Simulation summary

Calculations on the (100) facet of K2CdCl4 in C2/m, no. 12 (5.7 Å film) with LDA (remark: doubtful: it includes the strain energy of another functional's geometry) yield a surface energy σ of 0.26 J/m².
With MS-B86bl, we obtain for the (100) surface of Sc2InN3 in P4/nmm (9.6 Å film) (remark: doubtful: it includes the strain energy of another functional's geometry) a surface energy σ of 2.24 J/m².
Calculations on the (001) facet of InAlTe3 in P2_1/c, no. 14 (11.1 Å film) with PET-OMAD-S (machine-learned potential) yield a surface energy σ of 0.35 J/m².
Calculations on the (11-20) facet of Y3C in R-3m, no. 166 (7.1 Å film) with r2SCAN+SOC yield a surface energy σ of 1.14 J/m².